The (11$\bar{2}$0) surface of trigonal AlBN$_{2}$ (P3m1) (slab thickness = 8.6 Å) was studied in HSE06@PBE, where its electron affinity χ equals 2.12 eV.
The (110) surface of zinc-blende SiGe (F-43m) (9.8 Å film, hydrogen-capped) was studied in PBE0@PBE, where its electron affinity χ equals 2.87 eV.
Within PBEsol, the (110) surface of tetragonal PbYPS (P4/mmm) (slab thickness = 5.7 Å) is found to have an electron affinity χ of 3.04 eV.
The (010) surface of orthorhombic AlGa$_{2}$PAs$_{2}$ (Imm2) (slab thickness = 17.8 Å) was studied in r2SCAN, where its electron affinity χ equals 4.26 eV.
A 2D form of aluminum trichloride (C2/m, No. 12) (2 monolayers) was studied in PBE+D3(BJ), where its electron affinity χ equals 2.51 eV.
Within PBE, the (11$\bar{2}$0) surface of rhombohedral GaLiSe$_{2}$ (R3m) (slab thickness = 4.1 Å) is found to have an electron affinity χ of 3.68 eV.
Within PBEsol, the (11$\bar{2}$0) surface of trigonal AlGaInAs$_{3}$ (P3m1) (slab thickness = 6.2 Å) is found to have an electron affinity χ of 4.85 eV.
Within PBE+rVV10L, an ultrathin sheet of trigonal WSeTe (P$\bar{3}$m1) (1-layer) (remark: doubtful) is found to have an electron affinity χ of 3.92 eV.
Within HSE03, the (110) surface of tetragonal ZrHfO$_{4}$ (I4$_{1}$/a) (slab thickness = 5.4 Å) is found to have an electron affinity χ of 1.94 eV.
Within HSE06@PBE, an ultrathin sheet of monoclinic BiSbS$_{3}$ (Cm) (3-layer stack) (remark: doubtful) is found to have an electron affinity χ of 5.26 eV.
The (11-20) surface of wurtzite AlN (P63mc) (6.2 Å film) was studied in HSE06@PBE, where its electron affinity χ equals 2.68 eV. Experimentally, AlN (wurtzite, P63mc) has an electron affinity of 1.9 eV (298 K).
The (11$\bar{2}$0) surface of CuPt-ordered AlInP$_{2}$ (R3m) (slab thickness = 8.1 Å) was studied in PBE+D3(BJ), where its electron affinity χ equals 4.03 eV.
Within PBEsol+D3, the (10$\bar{1}$0) surface of wurtzite AlP (slab thickness = 13.4 Å) is found to have an electron affinity χ of 4.08 eV.
Within HSE06, the (110) surface of β-HgS (slab thickness = 12.5 Å) is found to have an electron affinity χ of 4.86 eV.
Within r2SCAN+D3(BJ), an ultrathin sheet of monoclinic MoWS$_{2}$Te$_{2}$ (Cm) (1-layer) is found to have an electron affinity χ of 3.82 eV.
The (11$\bar{2}$0) surface of rhombohedral GaInPAs (R3m) (slab thickness = 4.1 Å) was studied in HSE06, where its electron affinity χ equals 3.34 eV.
The (0001) surface of beta-Ge$_{3}$N$_{4}$ (P6$_{3}$/m) (slab thickness = 7.7 Å) was studied in WC, where its electron affinity χ equals 4.99 eV.
Within r2SCAN+D3(BJ), an ultrathin sheet of hexagonal In$_{2}$SeS (P6$_{3}$mc) (3-layer stack) (remark: doubtful) is found to have an electron affinity χ of 4.83 eV.
Within LDA, a film, in (111) orientation, of Ag$_{2}$O (t ≈ 8 Å, outermost O atoms replaced with Se) is found to have an electron affinity χ of 4.50 eV.
The (001) surface of rock-salt AgCl (slab thickness = 13.6 Å) was studied in PBEsol, where its electron affinity χ equals 4.51 eV. As measured, AgCl (Fm-3m) has an electron affinity of 3 eV.
A film, in (11$\bar{2}$0) orientation, of InN (t ≈ 7 Å, outermost In atoms replaced with Ga) was studied in r2SCAN, where its electron affinity χ equals 4.69 eV.
The (110) surface of tetragonal TaCrO$_{4}$ (I4$_{1}$md) (slab thickness = 9.3 Å) was studied in HSE06, where its electron affinity χ equals 4.50 eV.
The (010) surface of orthorhombic Zn$_{2}$MgSe$_{3}$ (Imm2) (slab thickness = 6.1 Å) was studied in r2SCAN, where its electron affinity χ equals 3.69 eV.
The (100) surface of tetragonal AlGaP$_{2}$ (P$\bar{4}$m2) (slab thickness = 17.3 Å) was studied in LDA, where its electron affinity χ equals 4.70 eV.
The (11-20) surface of Ga3PAsSb (P3m1) (8.1 Å film) was studied in HSE06, where its electron affinity χ equals 3.80 eV.
Within LAK, an ultrathin sheet of rhombohedral CrBr$_{3}$ (2-layer stack) is found to have an electron affinity χ of 4.77 eV.
Within PBEsol, the (001) surface of tetragonal scheelite BiVO4 (I41/a) (11.6 Å film) is found to have an electron affinity χ of 5.06 eV.
Within r2SCAN, the (11$\bar{2}$0) surface of rhombohedral Al$_{2}$NP (R3m) (slab thickness = 10.3 Å) is found to have an electron affinity χ of 3.93 eV.
Within r2SCAN, the (100) surface of tetragonal ZrO$_{2}$ (P4$_{2}$/nmc) (slab thickness = 3.6 Å) is found to have an electron affinity χ of 2.50 eV. As measured, ZrO2 (phase not stated) has an electron affinity of 2.4 eV.
Within rev-vdW-DF2, the (100) surface of tetragonal BaClBr (P4/nmm) (slab thickness = 9.9 Å) is found to have an electron affinity χ of 2.44 eV.
The (11$\bar{2}$0) surface of rhombohedral Ba$_{2}$OS (R$\bar{3}$m) (slab thickness = 8.3 Å) was studied in optB86b-vdW, where its electron affinity χ equals 1.98 eV.
Within PBEsol, the (010) surface of orthorhombic AlGa$_{2}$As$_{3}$ (Imm2) (slab thickness = 12.1 Å) is found to have an electron affinity χ of 4.28 eV.